RbK2Ag3As2 in R-3m, temperature: 600, bands: hse06, carriers: holes, doping: 19 / AMSET without the carriers' screening of phonons (r²SCAN's bands fitted to HSE06's, without spin-orbit coupling) / p-type Seebeck coefficient S (10¹⁹ cm⁻³, 600 K, AMSET) 444 μV/K / p-type PF_max (AMSET, 600 K) 9.1 μW/(cm K²) / maximum p-type power factor along the best axis at 600 K from AMSET 17.3 μW/(cm K²) / AMSET peak σS² along the most favorable axis divided by σS² along the least favorable axis at equal p-type doping and 600 K 2.9 / dimensionless figure of merit at 600 K, optimized over hole concentration, for an assumed phonon thermal conductivity 0.39
2H-SnS2 in P-3m1, temperature: 600, bands: hse06, carriers: holes, doping: 19 / AMSET without the carriers' screening of phonons (r²SCAN's bands fitted to HSE06's, with spin-orbit coupling) / p-type Seebeck coefficient S (10¹⁹ cm⁻³, 600 K, AMSET) 614 μV/K / p-type PF_max (AMSET, 600 K) 21.5 μW/(cm K²) / maximum p-type power factor along the best axis at 600 K from AMSET 24.3 μW/(cm K²) / AMSET peak σS² along the most favorable axis divided by σS² along the least favorable axis at equal p-type doping and 600 K 1.4 / dimensionless figure of merit at 600 K, optimized over hole concentration, for an assumed phonon thermal conductivity 0.88